With PBE+D3(BJ), we obtain for sulfur (S) (P3_121) a bulk modulus of 16 GPa. When S (Fddd) is measured, the bulk modulus is 7.61 GPa (298 K).

With PET-OMat-S (machine-learned potential), we obtain for AsCo2Cu2P (P4mm) a bulk modulus of 156 GPa.

With PET-OMat-S (machine-learned potential), we obtain for S2Se2Sn5Te (R-3m) a bulk modulus of 48 GPa.

Calculations on Al5P3As2 (I-4m2) with GFN1-xTB (tight binding) yield a bulk modulus of 69 GPa.